Simulation summary

diffusion of the pair of substitutional S and a vacancy on Ni sites along the coincidence interface of NiAl(110) with N-terminated wurtzite AlN(000-1), matched at 8:11 surface cells, rotated by 12.4°, AlN strained by 3.7% and -2.7%
functional: DFT (r2SCAN)
remark: this method missed its lab check; an idealized interface; a path might leave an antisite behind; a lower path may exist
migration barrier (along [001]): 3.52 eV
migration barrier (along [1-10]): 2.46 eV
migration barrier in the easiest direction minus the bulk's: -0.42 eV
migration barrier in the easiest direction minus the bulk's, plus the segregation energy: -4.18 eV

diffusion of the O interstitial or interstitialcy along the Σ11 (113)[1-10] symmetric tilt grain boundary in rock-salt TiN
functional: RPBE
remark: not checked against measurements
migration barrier (along [1-10]): 1.37 eV
migration barrier (along [33-2]): 2.89 eV
migration barrier in the easiest direction minus the bulk's: 0.49 eV
migration barrier in the easiest direction minus the bulk's, plus the segregation energy: -5.36 eV